Calculated properties

1. orthorhombic Sr$_2$ZnS$_3$ [Pnma]: r2SCAN volume 23.6 Å³/atom